Calculated properties

At the DFT-HSE06 level, face-centered cubic silver (under biaxial strain of -1.5% in the (111) plane) (remark: doubtful: the k-mesh, or the interpolation on it, may be too coarse) shows a strain energy E_s of 1.496 meV atom⁻¹ and an average in-plane normal stress (+ tensile, − compressive) of -1.641 GPa.
At the DFT-PBEsol level, NbCu₇ (Fm3̄m) (under biaxial strain of -1.6% in the (001) plane) (remark: doubtful: the cells may be in different spin or electronic states, so their differences needn't come from the stated change) shows a strain energy E_s of -1.041 meV atom⁻¹ and an average in-plane normal stress (+ tensile, − compressive) of -2.941 GPa.
At the r2SCAN+D3(BJ) level, Zr₂TiPtS₈ (P2/m) (ε_[010] = +2.4%, uniaxial) shows a strain energy E_s of 5.226 meV atom⁻¹ and a uniaxial tensile stress (negative in compression) of 3.401 GPa.
According to PET-MAD-S 1.6 (machine-learned potential), YRuIr (Imma) (under biaxial strain of -3.6% in the (001) plane) has a strain energy E_s of 32.47 meV atom⁻¹ and an average in-plane normal stress (+ tensile, − compressive) of -8.928 GPa.
According to r2SCAN+rVV10, ZrSnPt2Se8 (P1) (+2% biaxial strain in the (001) plane, other dimensions held) has a strain energy E_s of 5.429 meV atom⁻¹ and an average in-plane normal stress (+ tensile, − compressive) of 1.804 GPa.
According to r2SCAN+D3(BJ), In₂Al₅GaTe₄S₄ (Cm) (under biaxial strain of +1.2% in the (100) plane) has a strain energy E_s of 2.356 meV atom⁻¹ and an average in-plane normal stress (+ tensile, − compressive) of 1.145 GPa.
At the MACE-MPA-0 (machine-learned potential) level, KNaTl₂Cl₈ (I4̄) (ε_[100] = -2%, uniaxial) shows a strain energy E_s of 0.520 meV atom⁻¹ and a uniaxial tensile stress (negative in compression) of -0.261 GPa.
According to CHGNet 0.3.0 (machine-learned potential), Hf₄Fe₄Cu₂Rh₂AlIn₃ (Fmm2) (+1% biaxial strain in (001), no Poisson relaxation) has a strain energy E_s of 2.688 meV atom⁻¹ and an average in-plane normal stress (+ tensile, − compressive) of 2.784 GPa.
According to DFT-PBEsol, TaNbO5 (Pm) (+2.4% biaxial strain in the (001) plane) has a strain energy E_s of 21.63 meV atom⁻¹ and an average in-plane normal stress (+ tensile, − compressive) of 10.64 GPa.
According to DFT-PBEsol, Pb4CdS4Te (I4/m) (+1% uniaxial strain along [100]) has a strain energy E_s of 0.548 meV atom⁻¹ and a uniaxial tensile stress (negative in compression) of 0.721 GPa.
At the PET-OMat-S (machine-learned potential) level, marcasite-type rhodium pernitride (ε_[010] = +1.6%, uniaxial) shows a strain energy E_s of 4.111 meV atom⁻¹ and a uniaxial tensile stress (negative in compression) of 8.475 GPa.
At the MACE-MPA-0 (machine-learned potential) level, LuYTl6 (P4/mmm) (+3% shear strain between [100] and [001]) shows a strain energy E_s of 1.897 meV atom⁻¹ and a shearing stress of 0.757 GPa.